Q: What does r²SCAN+rVV10 give for Ba3Sb4O in No. 14?
A: The average net Bader charge per Ba atom is 1.36 e, the average net Bader charge per Sb atom is -0.66 e and the average net Bader charge per O atom is -1.43 e.

Task: estimate the r²SCAN+U result for Rb3Li2PuF9 in No. 164.
Answer: average net Bader charge per Rb atom 0.90 e, average net Bader charge per Li atom 0.92 e, average net Bader charge per Pu atom 2.68 e and average net Bader charge per F atom -0.80 e

Task: estimate the r²SCAN result for Ca2RuPdN in No. 123.
Answer: average net Bader charge per Ca atom 1.38 e, average net Bader charge per Ru atom -0.14 e, average net Bader charge per Pd atom -1.18 e and average net Bader charge per N atom -1.44 e

Task: estimate the r²SCAN result for LiY4Ru3 in No. 123.
Answer: average net Bader charge per Li atom 0.81 e, average net Bader charge per Y atom 1.38 e and average net Bader charge per Ru atom -2.11 e

Q: What does r²SCAN give for U3Ru4Al12 in No. 194?
A: The average net Bader charge per U atom is 1.09 e, the average net Bader charge per Ru atom is -4.31 e and the average net Bader charge per Al atom is 1.16 e.

Task: estimate the r²SCAN result for Pd3TlH in No. 221.
Answer: average net Bader charge per Pd atom -0.11 e, average net Bader charge per Tl atom 0.44 e and average net Bader charge per H atom -0.12 e

Q: What does r²SCAN give for Y4ZnAl12 in No. 229?
A: The average net Bader charge per Y atom is 1.38 e, the average net Bader charge per Zn atom is -1.23 e and the average net Bader charge per Al atom is -0.36 e.

Q: What does r²SCAN give for CePd2Si in Pnma?
A: The average net Bader charge per Ce atom is 1.53 e, the average net Bader charge per Pd atom is -0.76 e and the average net Bader charge per Si atom is -0.01 e.

Task: estimate the r²SCAN+rVV10 result for PuSnCl5 in No. 11.
Answer: average net Bader charge per Pu atom 2.03 e, average net Bader charge per Sn atom 1.35 e and average net Bader charge per Cl atom -0.68 e

Task: estimate the r²SCAN result for ScZr2Fe in No. 62.
Answer: average net Bader charge per Sc atom 1.29 e, average net Bader charge per Zr atom 0.47 e and average net Bader charge per Fe atom -2.24 e

Task: estimate the r²SCAN+rVV10 result for C14H8Cl5O3PS in P-1.
Answer: average net Bader charge per C atom 0.14 e, average net Bader charge per H atom 0.10 e, average net Bader charge per P atom 3.36 e, average net Bader charge per O atom -1.39 e, average net Bader charge per S atom -1.01 e and average net Bader charge per Cl atom -0.20 e

Task: estimate the r²SCAN result for Mg4PdAg2In in No. 166.
Answer: average net Bader charge per Mg atom 1.55 e, average net Bader charge per Pd atom -2.06 e, average net Bader charge per Ag atom -1.40 e and average net Bader charge per In atom -1.35 e

Q: What does r²SCAN give for Zr3RhGa3Ge2 in No. 189?
A: The average net Bader charge per Zr atom is 1.43 e, the average net Bader charge per Rh atom is -1.30 e, the average net Bader charge per Ga atom is -0.04 e and the average net Bader charge per Ge atom is -1.43 e.

Q: What does r²SCAN give for YAu2In3 in Pmc21?
A: The average net Bader charge per Y atom is 1.75 e, the average net Bader charge per Au atom is -1.36 e and the average net Bader charge per In atom is 0.32 e.

Task: estimate the r²SCAN result for Ta14NbAl in No. 65.
Answer: average net Bader charge per Ta atom 0.00 e, average net Bader charge per Nb atom 0.06 e and average net Bader charge per Al atom -0.06 e

Q: What does r²SCAN give for Au3AlSn2 in No. 6?
A: The average net Bader charge per Au atom is -1.03 e, the average net Bader charge per Al atom is 1.82 e and the average net Bader charge per Sn atom is 0.63 e.

Q: What does r²SCAN give for Al2C in No. 194?
A: The average net Bader charge per C atom is -3.27 e.

Q: What does r²SCAN+rVV10 give for FrAuNpTe3 in No. 63?
A: The average net Bader charge per Fr atom is 0.78 e, the average net Bader charge per Au atom is -0.39 e, the average net Bader charge per Np atom is 1.70 e and the average net Bader charge per Te atom is -0.70 e.

Q: What does r²SCAN+rVV10 give for KCaCl3 in Cmcm?
A: The average net Bader charge per K atom is 0.86 e, the average net Bader charge per Ca atom is 1.60 e and the average net Bader charge per Cl atom is -0.82 e.

Task: estimate the r²SCAN+U result for KCrSnO4 in No. 6.
Answer: average net Bader charge per K atom 0.87 e, average net Bader charge per Cr atom 1.84 e, average net Bader charge per Sn atom 2.49 e and average net Bader charge per O atom -1.30 e

Task: estimate the r²SCAN+rVV10 result for RbCrGeSe3 in P21/m.
Answer: average net Bader charge per Rb atom 0.81 e, average net Bader charge per Cr atom 1.28 e, average net Bader charge per Ge atom 0.57 e and average net Bader charge per Se atom -0.88 e

Q: What does r²SCAN give for CdMnCrS4 in Imma?
A: The average net Bader charge per Cd atom is 0.94 e, the average net Bader charge per Mn atom is 1.36 e, the average net Bader charge per Cr atom is 1.44 e and the average net Bader charge per S atom is -0.93 e.

Q: What does r²SCAN+rVV10 give for RbAgPuSe2S in P21/m?
A: The average net Bader charge per Rb atom is 0.82 e, the average net Bader charge per Ag atom is 0.21 e, the average net Bader charge per Pu atom is 1.86 e, the average net Bader charge per Se atom is -0.89 e and the average net Bader charge per S atom is -1.12 e.

Q: What does r²SCAN give for Ca8CuSn2 in C2/m?
A: The average net Bader charge per Ca atom is 1.15 e, the average net Bader charge per Cu atom is -3.61 e and the average net Bader charge per Sn atom is -2.81 e.